First-principles data

With DD-r2SCAN, we obtain for Mg on In's site next to Mg on In's site in bixbyite In2O3 (Ia-3) (in its lowest form at each charge) (remark: the pair may not be bound; its two charges lie on unlike sites or axes; not checked against measurements) an E(0/2-) - E_VBM of 2.05 eV, a pressure coefficient of the (0/-2) transition level relative to the valence band maximum of 3 meV/GPa and a rate of change with pressure of EC − ET for the (0/-2) level of 32 meV/GPa. Calculations on the C-Y pair (C_O–Y_Zr) in monoclinic zirconium oxide (P2_1/c, No. 14) (charge-state-specific ground-state geometry) with HSE06 (remark: not checked against measurements) yield an E(3+/2+) - E_VBM of 3.03 eV, a pressure coefficient of the (+3/+2) transition level relative to the valence band maximum of -58 meV/GPa and a rate of change with pressure of EC − ET for the (+3/+2) level of 55 meV/GPa. Calculations on the C-S pair (C_O–S_O) in baddeleyite-type hafnium dioxide (charge-state-specific ground-state geometry) with r2SCAN (remark: its two charges lie on unlike sites or axes; not checked against measurements) yield an E(0/2-) - E_VBM of 3.02 eV, a pressure coefficient of the (0/-2) transition level relative to the valence band maximum of 21 meV/GPa and a rate of change with pressure of EC − ET for the (0/-2) level of -15 meV/GPa. With HSE06, we obtain for the As-Cl pair (As_Si–Cl_C) in 4H-carborundum (at h-C and h-Si lattice sites, total magnetization 0 μB for q = 0 and 1 μB for q = -1) (remark: depends on the cell's size) an acceptor ionization energy (0/-) of 3.11 eV and an E_CBM - E(0/-) of 0.03 eV. With r2SCAN, we obtain for the Si-vacancy pair (Si_Al–V_N) in aluminium nitride (AlN) (μ_tot(q = +2) = 0 μB, μ_tot(q = +1) = 1 μB) (remark: the pair isn't bound at some charges; this method missed its lab check) an E(2+/+) - E_VBM of 2.52 eV and an E_CBM - E(2+/+) of 2.38 eV. With r2SCAN with HSE06 band edges, we obtain for Zr-site Mn (Mn_Zr) in orthorhombic lead zirconium oxide (remark: not converged with the cell's size; less sure for a partly filled d or f shell; the carriers may be the host's own; a charge may not be stable; the host's gap is unsure; this method missed its lab check) an E(3+/0) - E_VBM of 0.37 eV and an E_CBM - E(3+/0) of 3.48 eV. Calculations on the Sc-Y pair (Sc_Hf–Y_Hf) in hafnium zirconate (HfZrO4) (Pc, No. 7) (ordered alloy, ground-state structure in each charge state) with HSE06 (remark: the pair may not be bound; its two charges lie on unlike sites or axes; not checked against measurements) yield an E(0/2-) - E_VBM of 1.01 eV, a pressure coefficient of the (0/-2) transition level relative to the valence band maximum of -12 meV/GPa and a rate of change with pressure of EC − ET for the (0/-2) level of 23 meV/GPa. With HSE06, we obtain for Ga-site Pb (Pb_Ga) in GaAlSb2 (P-4m2, No. 115) (ordered alloy) (remark: not converged with the cell's size; spin-orbit coupling matters here, and is left out; this method missed its lab check) an E(+/0) - E_VBM of 0.90 eV and a donor ionization energy (+/0) of 0.20 eV. With r2SCAN, we obtain for the F-vacancy pair (F_O–V_O) in low quartz (silicon dioxide) (total magnetization (μB): 1 for q = 0, 0 for q = -1, metastable minimum for q = 0) (remark: it has rearranged away from the named sites; this method missed its lab check) an acceptor ionization energy (0/-) of 3.51 eV and an E_CBM - E(0/-) of 3.10 eV. With DD-r2SCAN, we obtain for C on O's site in MgO (Fm-3m) (net spin 0 μB at charge +4 and 1 μB at charge +3) (remark: it has rearranged away from the named sites; one charge is never the lowest (negative U); an unsure charge correction) an E(4+/3+) - E_VBM of 3.14 eV and an E_CBM - E(4+/3+) of 5.48 eV. Calculations on Mg-site P (P_Mg) in rutile magnesium difluoride (P4_2/mnm, No. 136) with DD-RSH-CAM (remark: a charge may not be stable; the host's gap may be too wide) yield an E(3-/4-) - E_VBM of 13.01 eV and an E_CBM - E(3-/4-) of 1.21 eV. Calculations on Nb_Zr in free-standing monolayer 1T-ZrSe2 with r2SCAN+rVV10+SOC (remark: depends on the cell's size; such values missed their lab check) yield an acceptor ionization energy (0/-) of 0.61 eV, an E_CBM - E(0/-) of 0.08 eV and a (0/-1) transition level referenced to vacuum of -5.22 eV.